According to PBE with spin-orbit coupling, by independent particles and with the shift to HSE06's gap, at long wavelengths, Tl2Au4Se3 (Pmmn) (gap: HSE06, wavelength: 589, thickness: 500) has an index of refraction n(λ → ∞) at the independent-particle level with spin-orbit effects of 3.65 and a Δn(ω→0) (IPA+SOC) of 0.293.
According to PBE with spin-orbit coupling, by independent particles and with the shift to HSE06's gap, at long wavelengths, Tl2Hg3Se4 (C2/c) (gap: HSE06, wavelength: 589, thickness: 500) has an index of refraction n(λ → ∞) at the independent-particle level with spin-orbit effects of 3.25 and a Δn(ω→0) (IPA+SOC) of 0.245.
According to PBE with spin-orbit coupling, by independent particles and with the shift to G0W0's gap, at long wavelengths, Cs2NaIrF6 (Fm-3m) (gap: G0W0, wavelength: 589, thickness: 500) has an index of refraction n(λ → ∞) at the independent-particle level with spin-orbit effects of 1.56 and a Δn(ω→0) (IPA+SOC) of 0.000.
At the PBE with spin-orbit coupling, by independent particles and with the shift to HSE06's gap, at long wavelengths level, Lu2AgAuTe4 (P21) (gap: HSE06, wavelength: 589, thickness: 500) shows an index of refraction n(λ → ∞) at the independent-particle level with spin-orbit effects of 3.24 and a Δn(ω→0) (IPA+SOC) of 0.271.